DFT results

We ran r2SCAN+rVV10 on orthorhombic Ca₃PtBi₂ (Pnma) and found that its calculated fundamental gap including spin–orbit effects is 0.00 eV. We ran r2SCAN+rVV10 on tetragonal Ca₅In₄Sb₅ (P4nc) and found that its calculated fundamental gap including spin–orbit effects is 0.00 eV. When Y2NiIr3Si4 (P-4m2) is calculated with DFT-r2SCAN, the calculated fundamental gap including spin–orbit effects is 0.00 eV. We ran DFT-HSE06 on tetragonal Pd₅InBi (P4/mmm) and found that its calculated fundamental gap including spin–orbit effects is 0.00 eV. When cubic TaAl₁₀ (Fd3̄m) is calculated with DFT-r2SCAN, the calculated fundamental gap including spin–orbit effects is 0.00 eV. We ran DFT-HSE06 on orthorhombic ordered AgTe₀.₅S₀.₅ (Cmc2₁) and found that its calculated fundamental gap including spin–orbit effects is 0.00 eV. We ran DFT-HSE06 on triclinic NiPdTe₂ (P1̄) and found that its calculated fundamental gap including spin–orbit effects is 0.00 eV. When hexagonal Hf₂Zr₂Al₃ (P6/mmm) is calculated with DFT-r2SCAN, the calculated fundamental gap including spin–orbit effects is 0.00 eV. When tetragonal Ce₂PuO₄Te (P4/mmm) is calculated with r2SCAN+U, the calculated fundamental gap including spin–orbit effects is 0.00 eV. We ran r2SCAN+rVV10 on monoclinic Na₃ScPa₂Te₆ (C2/m) and found that its calculated fundamental gap including spin–orbit effects is 0.00 eV. We ran DFT-r2SCAN on monoclinic Pt₅Cu₇ (P2) and found that its calculated fundamental gap including spin–orbit effects is 0.00 eV. When Ti4TaFe5 (P4/mmm) is calculated with DFT-r2SCAN, the calculated fundamental gap including spin–orbit effects is 0.00 eV. We ran DFT-r2SCAN on monoclinic Ni₂Pt (C2/m) and found that its calculated fundamental gap including spin–orbit effects is 0.00 eV. We ran DFT-r2SCAN on ThSi2-type plutonium disilicide and found that its calculated fundamental gap including spin–orbit effects is 0.00 eV. We ran DFT-HSE06 on orthorhombic Mg₄BiSbN (Cmcm) and found that its calculated fundamental gap including spin–orbit effects is 0.00 eV. We ran DFT-r2SCAN on orthorhombic VWMo₄ (Cmmm) and found that its calculated fundamental gap including spin–orbit effects is 0.00 eV. When monoclinic CaPtAs₂ (P2/m) is calculated with DFT-HSE06, the calculated fundamental gap including spin–orbit effects is 0.00 eV. When YVPt6 (P4/mmm) is calculated with DFT-r2SCAN, the calculated fundamental gap including spin–orbit effects is 0.00 eV. When tetragonal Pd₆SnTe₂ (I4mm) is calculated with DFT-HSE06, the calculated fundamental gap including spin–orbit effects is 0.00 eV. When hexagonal TaPtZn (P6̄2m) is calculated with DFT-r2SCAN, the calculated fundamental gap including spin–orbit effects is 0.00 eV. We ran DFT-HSE06 on BaSnBi2 (Cmcm) and found that its calculated fundamental gap including spin–orbit effects is 0.00 eV. We ran DFT-r2SCAN on monoclinic YbPuSi₂O₇ (C2) and found that its calculated fundamental gap including spin–orbit effects is 0.00 eV. We ran DFT-r2SCAN on Pt2NbAl (P63/mmc) and found that its calculated fundamental gap including spin–orbit effects is 0.00 eV. When monoclinic HfTi₄Ta (C2/m) is calculated with DFT-r2SCAN, the calculated fundamental gap including spin–orbit effects is 0.00 eV.